Simulation summary

A surface Hf atom (bonded to 4 F and O, and to N of the adsorbate; 0.1 Å above the adsorbate-free surface's top heavy atom) beside intact adsorbed Hf(NEtMe)4 on fluorinated m-HfO₂(-111) at a coverage of 18.3 F atoms nm⁻² (θ = 0.76 nm⁻²) was studied in r²SCAN on r²SCAN+rVV10 geometries (remark: the surface is metastable, as it has a lower form; a bond of the surface opens), where its Bader charge of Hf (ground state) equals 2.67 e.